First-principles data

Calculations on calcium molybdenum fluoride (CaMoF6) (space group No. 2) with r²SCAN+U (remark: the magnetic order is undecided) yield a total magnetic moment per atom of 0.2 μ_B/atom.
Calculations on Ta2SeI6 (space group No. 2) with r²SCAN+rVV10 yield a formation energy from the elements of -0.6 eV/atom.